DFT results

At the r²SCAN+D3(BJ)-ATM level, SnZr2 (11-20) (space group P6_3/mmc) (10.0 Å film) shows a work function of 4.1 eV.